DFT results

crystal, space group, functional, shear modulus (Hill average) [GPa], Young's modulus (Hill average) [GPa], Poisson's ratio (Hill average), longitudinal speed of sound in a polycrystal [km/s], transverse speed of sound in a polycrystal [km/s], elastic Debye temperature [K]
Y2SSe2, "Immm, No. 71", PET-OMat-S (machine-learned potential), 23.34, 59.45, 0.274, 4.154, 2.319, 252.7
Mg4La2PtAg intermetallic, "Amm2, No. 38", PET-OMat-S (machine-learned potential), 20.67, 54.74, 0.324, 3.718, 1.895, 217.8